formula & system & functional & remark & mean length of the bonds involved in the stretch [angstrom] \\
\hline
Q³ α-cristobalite SiO$_{2}$(101) surface (4.9 SiOH nm⁻²) & band of the free N-H stretch of hydrogen-bonded NH2 bonded to Mo (one mode per cell) at the reacting site after the step O-MoOCl3* + NH3 → O-MoOCl2(NH2)* + HCl (earlier: MoOCl4 binds at O-H and loses Cl as HCl), 1.6 nm² supercell & rev-vdW-DF2 & the product may have lower forms & 1.024 \\